Crystal & Symmetry & Method & Result \\
\hline
monoclinic RbNaMgO$_2$ & C2/c & r²SCAN+D3(BJ) & mean atomic volume 15.5 A^3/atom \\
monoclinic Rb$_2$YScSe$_4$ & P2/m & AM05 & mean atomic volume 28.7 A^3/atom \\
monoclinic CaZn$_2$Ga$_2$N$_4$ & Cm & PBEsol & E$_f$ -0.43 eV/atom \\
cubic IrNiCuAl & F$\bar{4}$3m & SOGGA11 & E$_f$ -0.41 eV/atom \\